| crystal | space group | theory | bulk modulus [GPa] |
|---|---|---|---|
| HfSbN | R-3m | r2SCAN | 45 |